Calculated properties

LDA predicts that the (010) face of FeB₄ (Pnnm, orthorhombic) (d_slab = 7.9 Å) has a density of states within about 0.2 eV of the Fermi level of 0.362 states/eV per atom, a spin polarisation near the Fermi level of -9.03 % and a largest spin moment on one atom of 0.287 μB.
PBEsol predicts that WC-type NbN (P-6m2) has a density of states within about 0.2 eV of the Fermi level of 0.124 states/eV per atom.
r2SCAN predicts that the (100) surface of SrSnP (P4/nmm) (8.6 Å film) has a density of states within about 0.2 eV of the Fermi level of 0.328 states/eV per atom.
PBEsol predicts that the (112̄0) face of CuPt-type PtAg (d_slab = 8.3 Å) (remark: doubtful) has a density of states within about 0.2 eV of the Fermi level of 0.689 states/eV per atom.
WC gives the (100) face of α-TiO (d_slab = 12.3 Å) a density of states within about 0.2 eV of the Fermi level of 0.603 states/eV per atom.
LDA predicts that MgAl₄ (R3̄m, rhombohedral) has a density of states within about 0.2 eV of the Fermi level of 0.427 states/eV per atom.
PBEsol gives the (001) face of Ti₂NbCN₂ (Immm, orthorhombic) (d_slab = 9.1 Å) a density of states within about 0.2 eV of the Fermi level of 0.470 states/eV per atom.
PW91 predicts that Ti₂CN (R3̄m, rhombohedral) has a density of states within about 0.2 eV of the Fermi level of 0.323 states/eV per atom and a mean Fermi velocity of 6.145 10⁵ m/s.
r2SCAN predicts that a (101̄0)-oriented film of CsY (with a thickness of about 8 Å) has a density of states within about 0.2 eV of the Fermi level of 1.622 states/eV per atom.
PBE predicts that the (10-10) surface of sudburyite (PdSb) (P63/mmc) (14.1 Å film) has a density of states within about 0.2 eV of the Fermi level of 0.527 states/eV per atom.
r2SCAN predicts that the (112̄0) face of CoRu (R3̄m, rhombohedral) (d_slab = 7.7 Å) has a density of states within about 0.2 eV of the Fermi level of 1.156 states/eV per atom, a spin polarisation near the Fermi level of -13.32 % and a largest spin moment on one atom of 1.909 μB.
PBE predicts that the (100) face of W₂Mo (Cmmm, orthorhombic) (d_slab = 9.0 Å) (remark: doubtful) has a density of states within about 0.2 eV of the Fermi level of 0.871 states/eV per atom.
r2SCAN predicts that the (110) face of IrNiGeSi (Pmm2, orthorhombic) (d_slab = 6.8 Å) has a density of states within about 0.2 eV of the Fermi level of 0.390 states/eV per atom.
LDA gives a (100) film of CoAl (about 8 Å thick (on the ordered crystal's own axes), with Ge for the outermost Al) a density of states within about 0.2 eV of the Fermi level of 1.111 states/eV per atom, a spin polarisation near the Fermi level of -36.96 % and a largest spin moment on one atom of 0.912 μB.
r2SCAN gives the (100) face of GeSi₂C₂Sn (I4̄m2, tetragonal) (d_slab = 5.2 Å) (remark: doubtful: the cells may differ in a second way, such as a distortion that only some of them made, so their differences needn't come from the stated change) a density of states within about 0.2 eV of the Fermi level of 0.394 states/eV per atom.
PBE predicts that the (100) face of Co₂ZrSi₂ (I4/mmm, tetragonal) (d_slab = 7.4 Å) has a density of states within about 0.2 eV of the Fermi level of 1.045 states/eV per atom.
RPBE predicts that the (100) face of NbWO₄ (I4̄m2, tetragonal) (d_slab = 6.0 Å) has a density of states within about 0.2 eV of the Fermi level of 0.458 states/eV per atom.
LDA predicts that a (001)-oriented film of CoNiGeSi (thickness t ≈ 9 Å (ordered-cell indices), Pt substitution at the outermost Co sites) has a density of states within about 0.2 eV of the Fermi level of 0.461 states/eV per atom.
r2SCAN predicts that GeIn₂Te₄ (R3̄m, rhombohedral) has a density of states within about 0.2 eV of the Fermi level of 0.185 states/eV per atom.
PBEsol gives the (001) face of MgCuAl₂ (Cmcm, orthorhombic) (d_slab = 7.0 Å) a density of states within about 0.2 eV of the Fermi level of 0.412 states/eV per atom.
PBE predicts that a (110)-oriented film of AuMg (thickness ≈ 9 Å, Cu substituted for the outermost Au) has a density of states within about 0.2 eV of the Fermi level of 0.404 states/eV per atom.
PBE+D3(BJ) gives ZrSeTe (R3m) (remark: doubtful) a density of states within about 0.2 eV of the Fermi level of 0.291 states/eV per atom.
PBEsol predicts that HfZrRu₂Sb₂ (R3m, rhombohedral) has a density of states within about 0.2 eV of the Fermi level of 1.284 states/eV per atom.
r2SCAN+rVV10 predicts that the (001) surface of K (Im-3m) (7.8 Å film) (remark: doubtful: the k-mesh, or the interpolation on it, may be too coarse) has a density of states within about 0.2 eV of the Fermi level of 0.918 states/eV per atom.
PBE gives the (010) face of Ru₂PtNi (C2/m, monoclinic) (d_slab = 8.1 Å) a density of states within about 0.2 eV of the Fermi level of 1.722 states/eV per atom.
As measured, MnSi (P213) has an ordered moment of 0.4 μB (cubic B20, for Mn, helimagnetic ordered state). LDA gives B20 MnSi (P213) a density of states within about 0.2 eV of the Fermi level of 0.816 states/eV per atom, a spin polarisation near the Fermi level of -21.38 % and a largest spin moment on one atom of 0.845 μB.
PBEsol predicts that the (111) face of L12 AlFe₃ (d_slab = 6.2 Å) has a density of states within about 0.2 eV of the Fermi level of 1.188 states/eV per atom and a largest spin moment on one atom of 2.174 μB.
PBEsol predicts that the (100) face of ThCu₂Ge₂ (I4/mmm, tetragonal) (d_slab = 4.1 Å) has a density of states within about 0.2 eV of the Fermi level of 0.645 states/eV per atom.
PBE gives Y₂C electride (R3̄m, rhombohedral) a density of states within about 0.2 eV of the Fermi level of 0.911 states/eV per atom and a mean Fermi velocity of 2.180 10⁵ m/s.
revPBE gives a (110)-oriented film of TiH₂ (thickness ≈ 8 Å, Lu substituted for the outermost Ti) a density of states within about 0.2 eV of the Fermi level of 0.441 states/eV per atom.
PBE gives the (100) face of YNi₂B₂C (I4/mmm, tetragonal) (d_slab = 5.3 Å) a density of states within about 0.2 eV of the Fermi level of 0.536 states/eV per atom.
PBEsol predicts that Fe₄CoPt₅ (P4/mmm, tetragonal) has a density of states within about 0.2 eV of the Fermi level of 0.744 states/eV per atom, a spin polarisation near the Fermi level of -42.46 % and a largest spin moment on one atom of 2.876 μB.